Task: estimate the PBE0 result for Sn4Sb2BrCl (space group P2/m) (remark: doubtful: it includes the strain energy of another functional's geometry).
Answer: enthalpy of mixing ΔH_mix from the R-3m end members Sn₂SbCl and Sn₂SbBr 2.117 meV per atom